Computed values

Q: What does HSE06 give for a (100)-oriented MoIr8 surface (space group I4/mmm) (4.1 Å film) (remark: doubtful: it includes the strain energy of another functional's geometry)?
A: The surface energy is 3.23 J/m2.

Task: estimate the optPBE-vdW result for a (100)-oriented Nb6MoCr surface (space group I4/mmm) (11.3 Å film) (remark: doubtful: it includes the strain energy of another functional's geometry).
Answer: surface energy 2.34 J/m2

Task: estimate the PET-MAD-S 1.6 (machine-learned potential) result for a (010)-oriented ordered Cd0.2Hg0.8S surface (space group Cm) (4.2 Å film).
Answer: surface energy 0.24 J/m2

Task: estimate the LDA result for a (100)-oriented ordered Mg0.5Hg0.5Se surface (space group Pna21) (14.8 Å film) (remark: doubtful: it includes the strain energy of another functional's geometry).
Answer: surface energy 0.37 J/m2

Q: What does PET-OMAD-S (machine-learned potential) give for the (10-10) surface of Sc4PtCu2Ga (space group R-3m) (4.0 Å film)?
A: The surface energy is 1.48 J/m2.

Task: estimate the HSE06 result for the (11-20) surface of Ti2AlC (space group R3m) (7.6 Å film) (remark: doubtful: it includes the strain energy of another functional's geometry).
Answer: surface energy 2.64 J/m2

Q: What does PBEsol give for a (101)-oriented RhCu4Zn5 surface (space group P4/mmm) (5.8 Å film)?
A: The surface energy is 1.76 J/m2.

Q: What does HSE06 give for a (110)-oriented half-Heusler LiZnAs surface (space group F-43m) (8.3 Å film)?
A: The surface energy is 0.54 J/m2.